First-principles data

formula, space group, case, functional, remark, ²⁹Si Fermi contact term [MHz], silicon-29 dipolar hyperfine coupling constant (A∥ − A_iso)/2 [MHz]
β-Si3N4, -, "Ti-C pair (Ti_Si–C_Si), charge -3, spin 1/2, about C1 symmetry, nucleus: Si with 4 N at 1.65 to 1.75 Å, 3.08 Å from the atom with the most spin", hybrid DFT (HSE06), the isotropic part lacks core polarization, -18.5, -1.16
4H-SiC, -, "vanadium dopant on a Si site neighboring an Al dopant on a Si site, 4H polytype, charge -1, spin 1/2, on the hexagonal site of Si and the quasi-cubic site of Si, about Cs symmetry, nucleus: Si with 4 C at 1.84 to 1.90 Å, 3.11 Å from the atom with the most spin, mean of 2 alike", DD-PBE0 on HSE06 geometries, the isotropic part lacks core polarization, -28.9, -1.66
zircon-type HfSiO4, -, "Si-N pair (Si_Hf–N_O), charge 0, spin 1/2, about Cs symmetry, nucleus: Si with 3 O at 1.63 to 1.64 Å and 1 N at 1.78 Å, 1.78 Å from the atom with the most spin", hybrid DFT (HSE06), the isotropic part lacks core polarization, 33.4, 1.20
sinoite (Si2N2O), -, "Co dopant on a Si site (Co_Si), charge 0, spin 5/2, about C1 symmetry, nucleus: Si with 1 O at 1.60 Å and 3 N at 1.72 to 1.73 Å, 3.21 Å from the atom with the most spin", PBEsol on HSE06 geometries, the isotropic part lacks core polarization, -5.01, -0.91
ZrSiO4, I41/amd, "P on Si's site, charge 0, spin 1/2, about Cs symmetry, nucleus: Si with 4 O at 1.61 to 1.63 Å, 3.67 Å from the atom with the most spin, mean of 2 alike", hybrid DFT (HSE06), this charge is never the stable one; the isotropic part lacks core polarization, -0.07, -0.58
diamond cubic Si, Fd-3m, "Au on Si's site next to Te on Si's site, charge +1, spin 1, about C3v symmetry, nucleus: Si with 3 Si at 2.32 to 2.34 Å and 1 Au at 2.40 Å, 2.4 Å from the atom with the most spin, mean of 3 alike", PBEsol on HSE06 geometries, the ground state is unsure; the isotropic part lacks core polarization, -29.7, -11.7
zinc-blende GaAs, F-43m, "Ga on As's site next to Si on As's site, charge +1, spin 1, about Cs symmetry, nucleus: Si with 4 Ga at 2.36 to 2.45 Å, part of the defect, 4.05 Å from the atom with the most spin", r²SCAN on HSE06 geometries, the ground state is unsure; the isotropic part lacks core polarization, -0.58, 0.70
zinc-blende Si0.5Ge0.5, "F-43m, No. 216", "F-B pair (F_i–B_Si), an ordered alloy, charge -1, spin 1/2, about C3v symmetry, nucleus: Si with 4 Ge at 2.40 to 2.41 Å, 5.97 Å from the atom with the most spin, mean of 6 alike", DD-PBE0 on HSE06 geometries, this charge is never the stable one; probably depends on the cell's size; the isotropic part lacks core polarization, -11.6, -0.50
alpha-quartz SiO2, "P3221, No. 154", "S-Mg pair (S_O–Mg_Si), charge +1, spin 1/2, about C1 symmetry, nucleus: Si with 3 O at 1.59 to 1.61 Å and 1 S at 2.32 Å, 2.32 Å from the atom with the most spin", r²SCAN on HSE06 geometries, this charge is never the stable one; the isotropic part lacks core polarization, 19.7, -1.01